| crystal | symmetry | experiment | functional | result |
|---|---|---|---|---|
| GeSe2 | I-42d | GeSe2 (phase not stated): refractive index 2.65 (at 589 nm, least principal value) | r2SCAN+D3(BJ)-ATM | ε∞ (isotropic average) 6.522; long-wavelength index of refraction (isotropic average) 2.554; extraordinary minus ordinary refractive index 0.066 |
| ordered Cs0.5Na0.5MgSb | P-3m1 | - | vdW-DF3-opt2 | E_f -0.6 eV atom⁻¹ |